Calculated properties

| formula | space group | case | theory | remark | result |
|---|---|---|---|---|---|
| Mo3S5Te | - | neutral Mo vacancy (next to 6 S) in a sheet, 27-atom host supercell, chemical potentials taken from the elemental phases | SevenNet-l3i5 (machine-learned potential) | - | formation energy E_f 4.96 eV |
| FrTlCl3 | Fm-3m | Sn on the Tl site (site 1 of 2), site fraction 1/8 | optB88-vdW | doubtful: it includes the strain energy of another functional's geometry | substitutional energy -1.06 eV |